First-principles data

β-Si3N4(0001) surface with 6.0 NH2 and 6.0 NH groups per nm², Cr atom (in C5CrO5; bonded to 5 C, and to N of the surface) of the adsorbed product of the step Cr(CO)6 → Cr(CO)5* + CO, coverage 0.67 per nm²; r²SCAN ΔSCF on r²SCAN+rVV10 geometries (remark: not checked against measurements; the product may have lower forms; less sure for a transition metal in a compound); core-level Cr 2p3/2 binding-energy shift (relative to Cr bonded to 6 C in gaseous Cr(CO)6) -2.65 eV; initial-state part of the Cr 2p3/2 shift (relative to Cr bonded to 6 C in gaseous Cr(CO)6) -1.74 eV; final-state (screening) part of the Cr 2p3/2 shift (relative to Cr bonded to 6 C in gaseous Cr(CO)6) -0.91 eV